Calculated properties

amorphous InGaZnO4, H atom (neighbours Zn at 1.76 Å (which has 4 O); nearest O at 2.40 and 2.43 Å) with the most spin in its sphere at interstitial H (charge 0; as H on metal; nearest metals Zn at 1.8 Å, Zn at 2.4 Å, Ga at 2.4 Å, In at 2.5 Å and In at 2.9 Å) by DFT (r2SCAN) (remark: a learned potential made the glass; this form is never the stable one in HSE06) => ¹H isotropic hyperfine parameter a 930 MHz, ¹H A-tensor principal value (smallest by absolute value) 928 MHz, principal value of A(¹H) with the second-largest magnitude 930 MHz, largest-magnitude eigenvalue of the ¹H hyperfine matrix 931 MHz